BLuS₃ in C2/m, in the unit cell of LaBS₃ / hybrid DFT (HSE06) / calculated electronic band gap: 2.94 eV
SbY₂Zn in Amm2 / DFT-PBEsol / room-temperature resistivity: 43.0 micro-ohm cm
Br₄K₂NaRb in P2/m, ε_biax = +3% in the (001) plane / r2SCAN+D3(BJ)-ATM (remark: without LO-TO splitting) / highest Γ-point phonon frequency: 148 cm^-1
NaH2I in P21/m / PBEsol+D3 (remark: doubtful) / hole eff. mass (directional harmonic avg.): 1.185 m_e
LiRhSnZr in F4̄3m / DFT-PBEsol / elastic constant C44: 95.48 GPa / isotropic Poisson ratio (VRH): 0.275 / longitudinal acoustic velocity (polycrystalline average): 5.381 km/s / speed of sound (shear waves, polycrystal): 2.997 km/s / elastic Debye temperature θD: 391.5 K
InLiTe₂ in P3̄m1, at a pressure of 6 GPa / DFT (LDA) / min. optical phonon freq. at Γ (imag. as negative): 108.9 cm^-1
AgGeInS₃Te in P1 / DFT-PBEsol / volumetric mass density: 4.724 g/cm3 / mean nearest-neighbor separation: 2.361 angstrom / a: 5.834 angstrom / unit cell dimension b: 6.010 angstrom / cell length c: 6.440 angstrom / average distance d_avg from S to the 3 nearest atoms: 2.417 angstrom
rock-salt CaO in Fm-3m, +1.6% uniaxial strain along [110] / HSE06+BSE / EB of the lowest-lying direct exciton: 0.476 eV / energy of the first bright exciton: 5.146 eV / index of refraction n at a wavelength of 589 nm accounting for electron-hole attraction: 2.018; vs experiment: unstrained CaO (lime, Fm-3m): refractive index = 1.84 (average index)
AlLi₂O₄Y in I4̄2m, in the unit cell of Li₂LaAlO₄ / HSE03 / calculated electronic band gap: 5.92 eV
Au₂S₃Sn in Cc / DFT-PBEsol (remark: doubtful) / average electronic part of the relative permittivity: 13.69 / long-wavelength index of refraction (isotropic average): 3.700
Ti3Mn in Immm, at 1.5 GPa / DFT (r2SCAN) / V/N: 15.0 Å^3/atom
Mg₃O₅Sr₂ in Immm / TASK / calculated electronic band gap: 3.65 eV
CaH2S2 in P-3m1 / B1WC / calculated Eg^dir: 4.962 eV
Ag₂BaS₂ in I4/mmm / DFT-PBEsol / a: 4.029 angstrom / cell length c: 13.28 angstrom / volumetric mass density: 6.428 g/cm3 / mean nearest-neighbor separation: 2.764 angstrom
CdNaP in P6₃/mmc / GAM / V/N: 24.4 Å^3/atom
As₂Ga₅InP₄ in P3m1 / MS0 / effective mass of electrons: 0.09 m_e
Al4PAs2Sb in P-42m / DFT-PBEsol / calculated Eg^dir: 0.513 eV
As₄In₅N in Imm2 / DFT-PBEsol / speed of sound (shear waves, polycrystal): 2.180 km/s / elastic Debye temperature θD: 247.9 K
Br₆Mo in P3̄1m, at a pressure of 4.5 GPa / r2SCAN+D3(BJ) / a: 6.018 angstrom / cell length c: 5.532 angstrom / volumetric mass density: 5.506 g/cm3 / mean nearest-neighbor separation: 2.439 angstrom / d_min(Br–first shell): 2.439 angstrom / longest Br bond length in the first coordination shell: 2.439 angstrom
MgNiCuZn in F-43m, at 7.5 GPa / PET-OMat-S (machine-learned potential) / V/N: 12.6 Å^3/atom
full-Heusler MnRh₂Ti / DFT (r2SCAN) / electronic DOS in a window of about ±0.2 eV centered on the Fermi energy: 0.315 states/eV per atom / Fermi velocity averaged over the Fermi surface: 3.636 10⁵ m/s / spin polarization near the Fermi level: 18.97 % / highest spin moment of any atom: 4.074 μ_B
Br₆Cs₂Pb in Fm3̄m / TM / E_form: -1.38 eV/atom
Bi₂Cs₂MgSr in P4̄m2 / DFT-PBEsol / calculated Eg^dir: 0.731 eV
Ac₄N₂S₃ in C2/m / DFT-PBEsol / E_form: -1.85 eV/atom